First-principles data

- reaction HCl + Al(OH)2(NH2)(H2O) → NH3 + AlCl(OH)2(H2O) in aqueous solution, un-ionized molecules at 1 M in pure water, without explicit solvation: PBE0-D3(BJ)/SMD//B3LYP-D4 (remark: checked against only a few measurements) Gibbs free energy of reaction at 25 °C -12.5 kJ/mol
- wurtzite ZnO in P63mc, Pd on Zn's site, charge +1, 3 unpaired electrons, no free-carrier scattering, 1e20 defects/cm³, averaged over directions: PBEsol (partly with r2SCAN force constants) + T-matrix and Boltzmann transport (remark: the same calculation in r2SCAN missed its lab check on dopants that give free carriers; the defect's scattering is probably a little low; leaves out scattering by the defect's spin or reorientation) lattice contribution to the thermal conductivity at 200 K 44.7 W/(m K), lattice contribution to the thermal conductivity at 400 K 22.7 W/(m K), lattice contribution to the thermal conductivity at 600 K 14.8 W/(m K)
- VN (vanadium nitride) in P-6m2, No. 187, Au diffusion by exchange with a vacancy, at a N lattice site with a paired N vacancy, rich limits bounded by the pure elements or by spontaneously forming vacancies, no competing compounds included: RPBE on r2SCAN geometries (remark: the same calculation in r2SCAN missed its lab check; an upper bound; diffusion in real samples may be far faster) Q with thermal equilibrium vacancies (V-rich limit) 3.28 eV, Q with thermal equilibrium vacancies (N-rich limit) 5.22 eV
- InGaZnO4 (R3m) with Sb on 11.1% of the Zn sites (1.4×10²¹ cm⁻³), crystal with Ga and Zn in separate layers, periodic array of neutral dopants, at the undoped r2SCAN lattice, site symmetry m, no spin-orbit coupling: TASK on r2SCAN geometries (remark: the same calculation in HSE06 missed its lab check; another form is close in energy, and other methods may prefer it) rigid-band blue shift of the absorption edge of the undoped host at the same electron density 1.265 eV, optical mass m_opt of the unperturbed host bands filled to the same electron concentration 0.476 m₀, unscreened Drude plasma frequency of the pure host with equivalent rigid-band electron doping 1.99 eV
- amorphous In-Ga oxide (In:Ga = 2:1), Ga atom (neighbours O at 1.88, 1.90, 1.95 and 2.18 Å; H at 1.68 Å; nearest metal In at 3.14 Å; 1.68 Å from the defect) at interstitial H (charge -1; as H on metal; nearest metals Ga at 1.7 Å, In at 1.9 Å, Ga at 3.0 Å, In at 3.2 Å and In at 3.4 Å): LAK ΔSCF on r2SCAN geometries (remark: not checked against measurements; a learned potential made the glass; the structure isn't a minimum in HSE06; usually not the lowest form at this charge; without the cell's charged background, about 0.2 eV higher per unit of positive charge) Ga 2p core-level shift (CLS) from the mean Ga binding energy in the pristine film -0.21 eV
- polar-oriented GaN with SiO2 overlayers, N atom (bonded to 4 Ga at 1.89 to 2.01 Å; 2.8 Å from the defect's centre; 1.4 Å into the GaN from the interface at the Ga face (0001) of GaN) at an O vacancy with added F (charge 0; spin moment 1 μB; 1.0 Å into the amorphous SiO2 from the interface at the Ga face (0001) of GaN) in a stack: PBEsol ΔSCF on HSE06 geometries (remark: atoms' shifts narrowly missed their lab check; one small model of the interface) initial-state (IS) core-level shift ΔEIS of N 1s, with the mean binding energy inside the defect-free GaN taken as zero -0.20 eV, screening contribution to the N 1s core-level shift, referenced to the average inside the GaN without the defect 0.00 eV
- amorphous Si3N4 with 4.3 NH2 and 4.3 NH per nm², band of the symmetric N-H stretch of hydrogen-bonded NH2 bonded to Si (one mode per cell) at the reacting site after the step N-H* + SiMe3(NMe2) → N-SiMe3* + HNMe2, 1.2 nm² cell: rev-vdW-DF2 (remark: such values missed their lab check in r2SCAN+rVV10; one small patch, and a learned potential made the glass; the product may have lower forms) harmonic normal-mode frequency 3330 1/cm
- InP (indium phosphide), P_In-Be_In, charge -1, Cs symmetry, local vibrational mode: the 2nd highest of 13 found about its light atoms: r2SCAN (remark: further local modes may be missing; the cell may be too small) fraction of the mode's kinetic energy localized on the defect's Be atom 0.81, higher of the kinetic energy distribution (KED) fractions for the 2 phosphorus atoms 2.24 Å from the defect's beryllium 0.08, higher of the kinetic energy distribution (KED) fractions for the 2 phosphorus atoms 2.26 Å from the defect's beryllium 0.04, lesser of the fractional contributions to the mode kinetic energy from the 2 P neighbours 2.26 Å away from the Be of the defect 0.03, lesser of the fractional contributions to the mode kinetic energy from the 2 P neighbours 2.24 Å away from the Be of the defect 0.03, displacement angle θ relative to ⟨100⟩ (defect Be) 13 degrees
- hydroxylated monoclinic HfO2 (-111) facet with 2.3 terminal OH and 2.3 μ-OH groups per nm², O atom (in C5O5W; bonded to C; O-C 1.15 Å) of the adsorbed product of the step W(CO)6 → W(CO)5* + CO, θ = 0.76 nm⁻²: HSE06 ΔSCF on r2SCAN+rVV10 geometries (remark: its lab check passed, but had no case like this; the product may have lower forms) O 1s BE (vs. E_vac of the adsorbate-free surface, one-point calibration to experiment) 537.61 eV, ΔBE(O 1s) vs. the substrate peak 2.41 eV
- a-InGaZnO4 surface at a coverage of 6.9 OH/nm², band of the C-C stretch of CH3 bonded to C (mixed with the rock of CH3 bonded to C; the higher in wavenumber of 2 such; one mode per cell) at the reacting site after the step O-AlMe(OiPr)* + H2O → O-Al(OH)(OiPr)* + CH4 (earlier: AlMe2(OiPr) monomer binds at O-H and loses Me as CH4), cell area 1.2 nm²: rev-vdW-DF2 (remark: one small patch, and a learned potential made the glass; the product may have lower forms) mean bond length ⟨r⟩ of the stretching bonds 1.521 Å
- Al(EtCp)(CH3)2 adsorbed on Al-terminated Ni2Al3(10-11): r2SCAN+rVV10//rev-vdW-DF2 (remark: the same calculation in rev-vdW-DF2 missed its lab check; an adsorbate's ring lies on the surface, and has nearly left its metal) adsorption energy E_ads (negative = bound) -2.11 eV, E_f [reference phases: Al(s), CH4(g), H2(g)] 7.09 eV
- antiferrodistortive SrTiO3, Pd_Ti, charge -2, spin 1, about Ci symmetry, nucleus: Ti with 6 O at 1.80 to 2.02 Å, 3.89 Å from the atom with the most spin, mean of 2 alike: DD-PBE0 on HSE06 geometries (remark: hardly checked against measurements for such a metal; some of the distortion may be the host's own; the orbital term is left out, and may be large) ⁴⁷Ti anisotropic hyperfine coupling b (A∥ = a + 2b) -0.66 MHz
- polar orthorhombic HfO2 (space group 29) with a cation-site Ce fraction of 12.5%, -2% biaxial strain relative to the polar phase's (111) plane, lowest-energy orientation for this phase, one Hf28Ce4O64 SQS cell: HSE06 on r2SCAN+rVV10 geometries (remark: not checked against measurements) highest occupied electronic level measured from that of the polar Pca2_1 film, with energies lined up at the anions 0.00 eV, conduction band edge relative to that of the polar Pca21 film, with levels aligned at the anions 0.00 eV
- one adsorbed Re atom on an Cu(100) substrate: RPBE (remark: the same calculation in r2SCAN+rVV10 missed its lab check on barriers; functionals disagree on its spin) Ed (hopping, easiest direction) 0.693 eV, Ea (exchange mechanism, adatom with surface atom) 0.473 eV
- GaAs (gallium arsenide), Sn_Ga-As_Ga, charge 0, spin 1/2, about Cs symmetry, nucleus: Sn with 4 As at 2.57 to 2.61 Å, part of the defect, 4.87 Å from the atom with the most spin: HSE06 (remark: rough, as it's sensitive to the k-mesh; the isotropic part lacks core polarization) Fermi contact term of the ¹¹⁹Sn hyperfine interaction 4.49 MHz, axial component b of the tin-119 hyperfine tensor (A∥ = A_iso + 2b) -2.56 MHz
- amorphous SiO2 between Mo(110) electrodes with 1.8 more O per nm², O atom (bonded to 1 Si at 1.57 Å and 1 Mg at 1.84 Å with an angle of 123°; bonded to the added Mg; 4.6 Å into the amorphous SiO2 from the electrode's outer plane) at Mg on Si's site (3.2 Å into the amorphous SiO2 from the electrode's outer plane) in a stack: LAK ΔSCF on r2SCAN geometries (remark: atoms' shifts narrowly missed their lab check; one small model of the interface; the stack has a lower, rebuilt form; includes a wider rearrangement of the stack; the oxide's binding energies are probably too high) O 1s BE (vs. EF, calibrated to one measured line) 530.58 eV
- non-crystalline In-Zn oxide of metal composition In:Zn = 2:1, In atom (neighbours O at 2.10, 2.12, 2.15, 2.29 and 2.58 Å; H at 1.99 Å; nearest metal In at 3.25 Å; 1.99 Å from the defect) at interstitial H (charge -1; as H on metal; nearest metals In at 2.0 Å, In at 2.1 Å, In at 2.8 Å, In at 3.0 Å and Zn at 3.0 Å): HSE06 on r2SCAN geometries (remark: such values missed their lab check, which had only other elements; a learned potential made the glass; usually not the lowest form at this charge; includes a lasting rearrangement of the glass) ¹¹⁵In NQCC (C_Q) 247 MHz, asymmetry parameter of the nuclear quadrupole interaction 0.44
- the reaction Ti(N(CH3)2)2Cl2* → Ti(CH3NCH2)(N(CH3)2)Cl2* + H* on Si-terminated C54-TiSi2(111) precovered with 8.8 Cl per nm², 1.36 nm² cell: rev-vdW-DF2 (remark: this method missed its lab check on clean surfaces' barriers; the barrier may be too high, as the path starts above the reactants' lowest state; the surface itself rearranges; counts from the reactant's rearranged layer; the top may be too high, as its layer is in a higher form than the reactant's; the search may have missed a lower arrangement of the layer; may include a further rebuilding of the surface; it binds differently on the clean surface) ΔETS relative to the clean surface (gas-phase reference for both) 1.42 eV
- 2H-WSe2, v_Se-N_Se, 2H polytype, at the measured lattice, charge +1, C3v symmetry, atom: the defect's N, with 3 W as neighbours: r2SCAN single-atom spring constant k_max along the stiffest direction with all other atoms clamped 25.9 eV/Å², on-site force constant along the intermediate principal axis (all other atoms fixed) 25.6 eV/Å², minimum principal value of the onsite force-constant tensor Φii (all other atoms clamped) 8.49 eV/Å²
- amorphous In-Ga-Zn oxide (In:Ga:Zn = 3:1:1), O atom (neighbours Ga at 1.88 Å (which has 4 O), In at 2.16 Å (5 O), In at 2.19 Å (3 O), In at 2.40 Å (6 O); 2.51 Å from the defect) at an O vacancy holding two H (charge 0; as two H on metals; the missing O was bonded to 2 In and 1 Ga; nearest metals In at 1.8 Å, Ga at 2.0 Å, In at 2.9 Å, Zn at 3.1 Å and In at 3.3 Å): r2SCAN ΔSCF (remark: not checked against measurements; a learned potential made the glass; includes a lasting rearrangement of the glass) O 1s core-level shift (CLS) from the mean O binding energy in the pristine film 0.76 eV
- Pd in Fm-3m, in tension along [100], other stresses relaxed: r2SCAN (remark: a lower, probably false magnetic state was set aside; past the first instability in r2SCAN) transverse strain ε_[010] under an applied tensile strain of 37.5% -7.0 %, transverse strain ε_[010] under an applied tensile strain of 40% -7.2 %, transverse strain ε_[010] under an applied tensile strain of 42.5% -7.3 %, transverse strain ε_[010] under an applied tensile strain of 45% -7.4 %
- AlN (aluminum nitride), Ti_Al-Ge_Al, charge -1, spin 1/2, about Cs symmetry, nucleus: Ti with 4 N at 1.88 to 2.20 Å and 1 Ge at 2.62 Å, part of the defect and with the most spin: HSE06 (remark: transition-metal guests' couplings missed their lab check; the orbital term is left out, and may be large) ⁴⁷Ti anisotropic hyperfine coupling b (A∥ = a + 2b) 14.2 MHz
- aqueous Hf–O cleavage intermediate of HfF3-OHf(OH)3 (cluster model for HfO2) with HCl as the attacking reagent, 3 further explicit waters, etchant at 1 mol/L, its parts already together, a path on which the metal first binds the new group; at this point: with the bond whole and a new group other than water on the metal: B3LYP-D4/C-PCM distance between the central Hf and the leaving O 2.134 Å, Hf–Cl distance to the incoming group 2.495 Å, ∠(new bond, bond to LG) 169 degrees
- aqueous cleavage of the Si-Si bond of Si(OSiH3)(SiH3)(OH)-SiH3 (a cluster model of silicon with oxygen) by F⁻, 3 additional explicit waters, etchant concentration 1 mol/L, associative mechanism, alternative to the lowest-energy path located: ωB97M-V/C-PCM//B3LYP-D4 (remark: this method missed its lab check; rough, as a constrained structure stands in for a saddle) activation free energy at 25 °C (largest rise from the reactants or any earlier minimum) 32.8 kJ/mol